AlB2N3 (Imm2) | PBEsol | V/N 7 Å3/atom
BaAg2AlSn (Imm2) | r2SCAN+SOC | DOS within ~0.2 eV of E_F 0.373 states/eV per atom
Ca4BiSeSI (I-4m2) | PET-OMAD-S (machine-learned potential) | Hill-averaged shear modulus G_H 26.12 GPa | Young's modulus (Voigt–Reuss–Hill average) 64.91 GPa | highest phonon frequency at q = 0 for the cell used in the calculation 219.0 1/cm | polycrystalline Poisson's ratio ν (Hill average) 0.243 | longitudinal acoustic velocity (polycrystalline average) 4.168 km s⁻¹ | transverse acoustic velocity v_T in polycrystalline form 2.430 km s⁻¹
Ba4H4At3I (I4mm) | r2SCAN | lattice parameter along the a axis 6.757 Å | unit cell dimension c 16.08 Å | ρ_calc 5.926 g/cm³ | average nearest-neighbour interatomic distance 3.025 Å
Ga2AlP3 (I-4m2), +0.75% biaxial strain in the (001) plane | r2SCAN | strain perpendicular to the (001) plane -0.658 %
In2Ga3As4Sb (I-4m2) | B3PW91 | computed energy band gap 0.6 eV
CdZn4S3Te2 (Imm2) | PBEsol | average electron effective mass 0.11 m0
CuNbGe (I4/mmm) | r2SCAN | DOS within ~0.2 eV of E_F 0.235 states/eV per atom | direction-averaged resistivity scaling figure of merit (ρ_0λ) 26.57 10⁻¹⁶ Ω m² | bulk resistivity × MFP, basal plane 22.87 10⁻¹⁶ Ω m²
α-HgS, -0.8% biaxial strain in the (11-20) plane | HSE06+D3(BJ) | computed energy band gap 2.1 eV [measured: unstrained HgS (α (cinnabar, hexagonal), P3121): band gap 2.0 eV]
RePd8 (I4/mmm) | r2SCAN (remark: without LO-TO splitting) | highest phonon wavenumber at q = 0 (without LO–TO splitting) 217 1/cm
BaScB2O6 (R-3) | SevenNet-0 (machine-learned potential) | bulk elastic modulus 69 GPa
Mg3Cd4S5Se2 (R3m) | PBEsol+D3 | V/N 24 Å3/atom